SiN:H (amorphous, H content 20 at.%, model Si44N62H26), reaction Si-N + H2S → Si-SH + H-N of one molecule with one Si-N bond, at one 1.79 Å bond picked for a low transition state, for a low product and as typical, with the attacked Si bonded to 1 H and 3 N, and the leaving N to 1 H and 2 Si at angles of 109° and 136° to the bond by r2SCAN+rVV10 (remark: barely checked against measurements; the glass is a bond-switching model; probably about 0.2 eV too low, to judge by coupled cluster on molecules) => ΔE‡ relative to the molecule's lowest minimum beside the bond 0.18 eV
H2 adsorbed on Mo(110) already carrying 2.3 C6H6 adsorbates per square nanometre, 1.75 nm² of surface per periodic cell by rev-vdW-DF2 (remark: this method missed its lab check on clean surfaces; it may split as it lands; the clean surface's cell may differ in width) => shift in adsorption energy vs. the clean surface (positive if weaker) -0.02 eV
gaseous BEtCl, name: chloro(ethyl)boron by PBE0-D3(BJ)//ωB97X-D3(BJ) (remark: not checked against measurements) => IP_vert 7.96 eV, electron affinity at the fixed neutral geometry -0.05 eV, adiabatic electron affinity (EA_a) 0.51 eV, negative-ion vertical detachment energy 1.02 eV
a-InGaZnO4, O atom (neighbours Ga at 1.85 Å (which has 5 O), In at 2.08 Å (4 O), In at 2.10 Å (6 O); 3.79 Å from the defect) at an O vacancy (charge 0; the missing O was bonded to 3 In and 1 Ga; nearest metals In at 1.9 Å, In at 2.0 Å, In at 2.5 Å, Ga at 2.5 Å and Ga at 2.9 Å), convolved with a 1 eV broadening function, energies calibrated on the observed peak of ZnO by r2SCAN with a full core hole (remark: such values missed their lab check; a learned potential made the glass) => O K-edge absorption onset at a cross section of 0.25 Mb 532.23 eV, O K-edge XAS centroid (528–548 eV) 538.83 eV, X-ray absorption peak energy E_p (O K edge, 1st of 4 peaks) 534.3 eV, O K-edge NEXAFS peak energy (2nd peak out of 4) 537.1 eV, O K-edge XAS peak energy E_peak (3rd of 4) 540.0 eV, energy position of peak 4 of 4 in the O K-edge X-ray absorption near-edge structure 542.6 eV
the reaction Co(cyclo[CCHCHCHCH])* → Co* + cyclo[CCHCHCHCH]* on Co/Si-terminated CoSi(100) precovered with 15.4 Si per nm², 1.17 nm² cell by r2SCAN+rVV10//rev-vdW-DF2 (remark: this method puts whole depositions too far uphill; the surface itself rearranges; the layer rearranges into a higher form than its reference, and a lower one may exist; the slab's lower magnetic state isn't used) => reaction energy at infinite separation of the adsorbed species -0.51 eV
the gas-phase dissociative ionization e⁻ + CF3CF2CHF2 → CHF2CF2 + CF3⁺ + 2 e⁻, parent molecule: 1,1,1,2,2,3,3-heptafluoropropane by ωB97M-V//ωB97X-D3(BJ) => E_th (thermochemical, 0 K) 12.97 eV
cubic C (Fd-3m), [100] tensile test at a constant confining pressure of 8 GPa, other stresses relaxed, stress and strain measured from the hydrostatically compressed state by r2SCAN meta-GGA => transverse strain perpendicular to the loading direction and to [010] at 30% tensile strain 0.9 %, transverse strain perpendicular to the loading direction and to [010] at 32.5% tensile strain 1.3 %, transverse strain perpendicular to the loading direction and to [010] at 35% tensile strain 1.7 %, transverse strain perpendicular to the loading direction and to [010] at 37.5% tensile strain 2.2 %, transverse strain perpendicular to the loading direction and to [010] at 40% tensile strain 2.6 %, transverse strain perpendicular to the loading direction and to [010] at 42.5% tensile strain 2.9 %
pristine Ru(0001), tricarbonyl(2,3-dimethylbutadiene)ruthenium adsorbed on a full inhibitor layer of acetic acid (bound by AcOH → C2H3O2* + ½ H2; 7.6 per nm²), cell footprint 1.57 nm² by optB88-vdW//r2SCAN+rVV10 (remark: not checked against measurements) => E_ads of the molecule (negative = bound) -0.57 eV
hexagonal Nb3Se4 (P63/m), after r2SCAN structural relaxation by r2SCAN meta-GGA => ρλ along the a axis at constant λ 299 ×10⁻¹⁶ Ω m², product of bulk resistivity and electron mean free path for current along c, with constant mean free path 17.5 ×10⁻¹⁶ Ω m², ρλ product (constant mean free path, from the direction-averaged conductivity) 47.0 ×10⁻¹⁶ Ω m²
SiFI3 adsorbed on Si-terminated NbSi2(10-12) by detailed balance with unit sticking on optB88-vdW//rev-vdW-DF2 (remark: the same calculation in rev-vdW-DF2 missed its lab check on binding energies) => desorption rate constant at 200 °C, log10(k/s⁻¹) 9.2, desorption rate constant at 300 °C, log10(k/s⁻¹) 10.5, desorption rate constant at 400 °C, log10(k/s⁻¹) 11.4
B1 MgO, point defect Na(Mg), charge state -1 by r2SCAN meta-GGA => sodium–oxygen distance for the 6 closest oxygen neighbors 2.21 Å, force constant k of the Na–O stretch (6 nearest O atoms) 2.8 eV/Å²
AlN(10-10), with one NH2 on each top Al and one H on each top N, after replacing 6.5 NH2 per nm² by Cl, reaction NH2(surface) + HCl(g) → Cl(surface) + NH3(g), simulation cell with a 0.93 nm² cross-section parallel to the surface by HSE06//r2SCAN+rVV10 (remark: not checked against measurements) => mean reaction energy between zero coverage and this coverage -0.80 eV, avg. reaction energy, initial coverage 4.3 nm⁻², final coverage as stated -0.44 eV
random zinc-blende GaAs0.5P0.5 alloy by r2SCAN meta-GGA => lattice constant a 5.559 Å, mean nearest-neighbour As-Ga distance 2.441 Å, mean nearest-neighbour Ga-P distance 2.374 Å
gas-phase reaction Al(CH3)Cl2 → Al(CH3)Cl + Cl by optB88-vdW//PBE0-D3(BJ) (remark: not checked against measurements) => ΔH_298K of reaction 474.3 kJ/mol
Al⁻ formation via the gas-phase ion-pair process Al(AsH3) + e → Al⁻ + AsH3⁺ + e by ωB97M-V//ωB97X-D3(BJ) (remark: not checked against measurements) => E_th (thermochemical, 0 K) 9.55 eV
In-Zn-O in the amorphous phase (In:Zn at. ratio 1:3), Zn atom (bonded to 4 O at 1.91 to 2.01 Å), melt-quench model no. 3, without defects by r2SCAN meta-GGA (remark: such values missed their lab check; a learned potential made the glass) => zinc-67 quadrupolar coupling C_Q 21.7 MHz, quadrupolar asymmetry parameter η_Q 0.24
the sublimation Al2(C7H17N2O)2(Me)4(s) → Al2(C7H17N2O)2(Me)4(g) (C7H17N2O has SMILES CN(C)CC([O-])CN(C)C), molecular crystal, space group P-1, 1 formula unit per primitive cell, hypothetical packing copied from the In analogue, an ordered model of a disordered crystal by r2SCAN-D4//rev-vdW-DF2 (remark: the same calculation in rev-vdW-DF2 missed its lab check on differences between like compounds) => sublimation energy excluding zero-point and thermal contributions 115.4 kJ/mol, ΔH_subl at 298 K (est., static energy less 2RT) 110.4 kJ/mol, D4 contribution to ΔE_sub (static) 89.2 kJ/mol
amorphous phase of In-Ga-Zn-O with 3:1:2 cation stoichiometry, In atom (bonded to 5 O at 2.03 to 2.28 Å), melt-quench model no. 6, without defects by r2SCAN meta-GGA (remark: such values missed their lab check, which had only other elements; a learned potential made the glass) => ¹¹⁵In quadrupolar coupling constant C_Q -319 MHz, quadrupolar asymmetry parameter η_Q 0.28
4H-SiC, point defect Ni(i), 4H polytype, charge +1, spin 1/2, about Cs symmetry, nucleus: Ni with 4 C at 1.90 to 2.07 Å and 6 Si at 2.22 to 2.37 Å, part of the defect and with the most spin by PBEsol on HSE06 geometries => N↑ − N↓ in the atom's Voronoi cell 0.294 electrons
amorphous In-Ga oxide (In:Ga = 3:1), In atom (bonded to 5 O; to 7 O without the defect; 3.91 Å from the defect) at an O vacancy holding two H (charge +2; as one H on metal and a hydroxyl; the missing O was bonded to 1 In and 2 Ga; nearest metals In at 1.8 Å, Ga at 1.8 Å, Ga at 2.7 Å, Ga at 2.9 Å and Ga at 3.5 Å) by HSE06 on r2SCAN geometries (remark: such values missed their lab check, which had only other elements; a learned potential made the glass) => ¹¹⁵In quadrupolar coupling constant C_Q -234 MHz
an isolated pair of neutral Zr and La atoms, lowest electronic state found, head-on collision, by centre-of-mass energy by scalar-relativistic LDA (remark: not checked against measurements) => classical turning point at 1 eV 1.870 Å, classical turning point at 3 eV 1.814 Å, classical turning point at 10 eV 1.683 Å, classical turning point at 30 eV 1.491 Å, classical turning point at 100 eV 1.224 Å, classical turning point at 300 eV 0.963 Å
hydroxylated monoclinic ZrO2(-111), with 4.5 bridging OH per nm², C atom (in C2H5S; bonded to 2 H, C and S) of reacted EtSH (split into C2H5S (on Zr) and H (on O)), coverage 0.75 per nm² by r2SCAN ΔSCF on r2SCAN+rVV10 geometries (remark: its lab check passed, but had no case like this; other products may be lower) => E_B(C 1s) (adsorbate-free surface E_vac = 0, calibrated to one experimental line) 289.63 eV
cubic Cu (Fm-3m), adsorbed atomic F on the (111) surface, stepped (557) surface, unreconstructed, close-packed {100}-faceted steps, 12.4 Å terraces, F adsorbed every 7.6 Å along the step, coordinated to 2 step-edge Cu by DFT (PBEsol) (remark: converged only to about 0.04 eV) => work function change relative to the clean surface 0.44 eV
aqueous-phase reaction between HF and Si(OH)3(OHf(OH)3) producing Si(OH)4 and HfF(OH)3, 1 mol dm⁻³ in pure water, undissociated forms, no explicit solvent by r2SCAN-D4/SMD//B3LYP-D4 (remark: checked against only a few measurements; the continuum hydrates HF too weakly) => free-energy change ΔG from reactants to products at 25 °C -43.3 kJ/mol
LaPd2Al3 (P6/mmm), r2SCAN structure by r2SCAN + Boltzmann transport with a constant mean free path (remark: not checked against measurements) => orbital MR (B ⊥ I, Bλ = 100 T nm, three-axis average) 3.6 %, orbital MR (B ⊥ I, Bλ = 1000 T nm, three-axis average) 67 %, orbital Δρ_∥/ρ_0 averaged over three axes at Bℓ = 100 T·nm 1.4 %, orbital Δρ_∥/ρ_0 averaged over three axes at Bℓ = 1000 T·nm 20 %
H-terminated Si(111) (one H per surface Si atom), band of the symmetric Hf-Cl stretch of Cl bonded to Hf (one mode per cell) at the reacting site after the step Si-H* + HfCl4 → Si-HfCl3* + HCl, cell covering 1.2 square nanometres by rev-vdW-DF2 (remark: the product may have lower forms) => ν̃_harm 375 cm-1
gaseous YCl2(SMe), name: dichloro(methanethiolato)yttrium by ωB97X-D3(BJ) => net Hirshfeld charge on the Y atom 0.82 e, least positive Hirshfeld charge at a single Cl center -0.31 e, maximum Cl partial atomic charge (Hirshfeld) -0.30 e, Hirshfeld charge on the methanethiolato ligand -0.21 e
bare α-Al2O3(0001), reaction Al* + 3 HCl(g) + pyridine(g) → Al vacancy holding 3 H + AlCl3(py)(g) (py = pyridine) at a top Al atom (originally bonded to 3 O), 1.37 nm² cell by rev-vdW-DF2//r2SCAN+rVV10 (remark: not checked against measurements) => energy of the overall reaction per atom removed -2.91 eV
SrF2 (111) surface, reaction Sr* + 2 F* + CH4(g) → Sr vacancy + SrF(CH3)(g) + HF(g) at a top Sr atom (originally bonded to 7 F), simulation cell with a 1.29 nm² cross-section parallel to the surface by rev-vdW-DF2//r2SCAN+rVV10 (remark: r2SCAN+rVV10 missed its lab check on which materials etch) => energy of the overall reaction per atom removed 8.92 eV
surface-hydroxylated m-HfO2(-111) (2.3 OH_t and 2.3 OH_br per nm²), Cl atom (bonded to Mo, and to Hf of the surface; Cl-Mo 2.46 Å, Cl-surface Hf 2.72 Å) of intact adsorbed MoOCl4, surface coverage 0.76 nm⁻² by r2SCAN+rVV10 (remark: partly dissociated, with a bond stretched by over 18%; a bond of the surface opens) => vertical distance above the highest heavy atom of the adsorbate-free surface 0.8 Å
pristine TiN(100), N atom (bonded to 2 N, and to Ti of the surface) of intact adsorbed benzotriazole, surface coverage 0.86 nm⁻² by RPBE ΔSCF on r2SCAN+rVV10 geometries (remark: not checked against measurements) => core-level N 1s binding-energy shift (relative to N bonded to 2 N in gaseous benzotriazole, after adding the adsorbate-free surface's work function) -3.72 eV
CHCH(O)CHC* dissociation to CCHCH(C)O* + H* at the (111) surface of iridium by rev-vdW-DF2 (remark: not checked against measurements) => reaction energy at infinite separation of the adsorbed species 0.01 eV